Simulation summary

crystal, case, functional, remark, result
am-HfO2 with a surface OH concentration of 6.7 per nm², "C atom (bonded to 2 H, O and C) of intact adsorbed BuOH, at a coverage of 0.84/nm²", HSE06 ΔSCF on r²SCAN+rVV10 geometries, "its lab check passed, but had no case like this; one small patch, and a learned potential made the glass", "core-level C 1s binding energy (from the vacuum level of the adsorbate-free surface, calibrated to one measured line) 291.43 eV"
bare Ru(0001), "C atom (bonded to H, 2 C and Ru; one of 5 alike) of intact adsorbed RuCpEt(CO)2, coverage 0.99 per nm²", r²SCAN ΔSCF on r²SCAN+rVV10 geometries, "its lab check passed, but had no case like this; at best metastable, as a reacted form is lower", "core-level C 1s binding energy (from the Fermi level, calibrated to one measured line) 284.57 eV"
"Si(100)-(2×1) with every dimer capped by one OH and one H, the OH groups aligned on one side of the row", "C atom (in C3H6O2; bonded to 2 H and 2 C) of reacted EtCOOH (inserted into a surface Si-Si bond), at a coverage of 0.85/nm²", r²SCAN ΔSCF on r²SCAN+rVV10 geometries, other products may be lower, "core-level C 1s binding energy (from the vacuum level of the adsorbate-free surface, calibrated to one measured line) 289.49 eV"
bare (110)-oriented molybdenum surface, "C atom (bonded to H, 2 C and Hf; one of 5 alike) of intact adsorbed HfCp(NMe2)3, at a coverage of 0.89/nm²", r²SCAN ΔSCF on r²SCAN+rVV10 geometries, "its lab check passed, but had no case like this; the hole is probably overscreened in this small cell; a charge-transfer final state, so the main line may lie higher", "core-level C 1s binding energy (from the Fermi level, calibrated to one measured line) 285.32 eV"
am-Al2O3 with a surface OH concentration of 7.2 per nm², "C atom (bonded to H and 2 C; one of 5 alike) of intact adsorbed benzaldehyde, at a coverage of 0.90/nm²", r²SCAN ΔSCF on r²SCAN+rVV10 geometries, "its lab check passed, but had no case like this; one small patch, and a learned potential made the glass; the surface is metastable, as it has a lower form; less sure, as electrons probably drifted into a level that the hole pulls down", "core-level C 1s binding energy (from the vacuum level of the adsorbate-free surface, calibrated to one measured line) 290.69 eV"
bare (001) surface of C54-TiSi2, "C atom (bonded to H, 2 C and Mg; one of 6 alike) of intact adsorbed MgCp2, at a coverage of 0.64/nm²", RPBE ΔSCF on r²SCAN+rVV10 geometries, "its lab check passed, but had no case like this; the thin slab distorts; the surface is metastable, as it has a lower form; partly dissociated, with a bond stretched by over 18%; a charge-transfer final state, so the main line may lie higher", "core-level C 1s binding energy (from the Fermi level, calibrated to one measured line) 284.67 eV"
amorphous SiO2 with 4.1 Si-CH3 per nm², "surface C atom (bonded to 3 H, and to C of the adsorbate; 0.2 Å above the adsorbate-free surface's top heavy atom) beside reacted 2,2,6,6-tetramethyl-3,5-heptanedione (enol) (turned into C12H23O2 (with CH3 from the slab, on Si)), coverage 0.34 per nm²", HSE06 ΔSCF on r²SCAN+rVV10 geometries, "its lab check passed, but had no case like this; one small patch, and a learned potential made the glass; other products may be lower", "core-level C 1s binding energy (from the vacuum level of the adsorbate-free surface, calibrated to one measured line) 289.40 eV"
clean (100) surface of TiN, "C atom (in C9H24HfN3; bonded to 3 H and N; one of 3 alike) of the adsorbed product of the step Hf(NEtMe)4 → Hf(NEtMe)3* + NEtMe*, at a coverage of 0.86/nm²", RPBE ΔSCF on r²SCAN+rVV10 geometries, "its lab check passed, but had no case like this; the product may have lower forms; the hole is probably overscreened in this small cell", "core-level C 1s binding energy (from the Fermi level, calibrated to one measured line) 286.59 eV"
"bare CoSi2(111), ending in a Si-Co-Si trilayer", "C atom (bonded to 3 H and C; one of 2 alike) of intact adsorbed acetone, coverage 0.91 per nm²", r²SCAN ΔSCF on r²SCAN+rVV10 geometries, "its lab check passed, but had no case like this; a bond of the surface opens", "core-level C 1s binding energy (from the Fermi level, calibrated to one measured line) 284.13 eV"
clean (110) surface of RuAl, "C atom (in C5CrO5; bonded to O and Cr; one of 2 alike) of reacted Cr(CO)6 (split into C5CrO5 (on Al and Ru) and CO (on Al and Ru)), at a coverage of 1.00/nm²", r²SCAN ΔSCF on r²SCAN+rVV10 geometries, "its lab check passed, but had no case like this; other products may be lower", "core-level C 1s binding energy (from the Fermi level, calibrated to one measured line) 285.59 eV"
β-Si3N4(0001) surface with 6.0 NH2 and 6.0 NH groups per nm², "C atom (in C6H18HfN3; bonded to 3 H and C; one of 2 alike) of the adsorbed product of the step N-Hf(NEtMe)3* + NH3 → N-Hf(NH2)(NEtMe)2* + HNEtMe (earlier: Hf(NEtMe)4 binds at N-H and loses NEtMe as HNEtMe), at a coverage of 0.67/nm²", r²SCAN ΔSCF on r²SCAN+rVV10 geometries, "its lab check passed, but had no case like this; the product may have lower forms", "core-level C 1s binding energy (from the vacuum level of the adsorbate-free surface, calibrated to one measured line) 288.51 eV"
bare (111)-oriented copper surface, "C atom (bonded to H, N and C; one of 2 alike) of intact adsorbed pyridine, at a coverage of 1.14/nm²", r²SCAN ΔSCF on r²SCAN+rVV10 geometries, "its lab check passed, but had no case like this", "core-level C 1s binding energy (from the Fermi level, calibrated to one measured line) 285.33 eV"
clean NiSi(010) surface (indexed in Pnma with b as the shortest axis), "C atom (in C2H5; bonded to 2 H and C, and to Si of the surface) of reacted ZnEt2 (split into C2H5Zn (on Ni and Si) and C2H5 (on Si)), at a coverage of 0.44/nm²", r²SCAN ΔSCF on r²SCAN+rVV10 geometries, "its lab check passed, but had no case like this; the thin slab distorts; the surface is metastable, as it has a lower form; other products may be lower", "core-level C 1s binding energy (from the Fermi level, calibrated to one measured line) 283.65 eV"
H-terminated Si0.5Ge0.5(100)-(2×1) (one H per dimer atom), "C atom (in C2H5; bonded to 2 H and C, and to Si of the surface) of reacted AlEt3 (split into C4H10Al (on Ge) and C2H5 (on Si)), at a coverage of 0.82/nm²", HSE06 ΔSCF on r²SCAN+rVV10 geometries, "its lab check passed, but had no case like this; one random arrangement of the alloy; other products may be lower", "core-level C 1s binding energy (from the vacuum level of the adsorbate-free surface, calibrated to one measured line) 289.51 eV"
gaseous bis(hexafluoroacetylacetonato)palladium (Pd(hfac)2), "C atom (bonded to 3 F and C; one of 4 alike), isolated molecule", PBEsol ΔSCF on r²SCAN+rVV10 geometries, "its lab check passed, but lacked some of these elements", "core-level C 1s binding energy (from the vacuum level, calibrated to one measured line) 298.42 eV; core-level C 1s binding-energy shift (relative to C bonded to 4 H in gaseous CH4) 7.58 eV"
(2×2)-O_fcc/Ir(111) at θ_O = 0.25, "C atom (in C14H17Ru; bonded to 3 C and Ru; one of 2 alike) of the adsorbed product of the step Ru(EtCp)2 → C14H17Ru* + H* (Ru(EtCp)2 dissociates at a C-H bond of an ethyl's CH3), at a coverage of 0.98/nm²", r²SCAN ΔSCF on r²SCAN+rVV10 geometries, "its lab check passed, but had no case like this; the product may have lower forms", "core-level C 1s binding energy (from the Fermi level, calibrated to one measured line) 283.98 eV"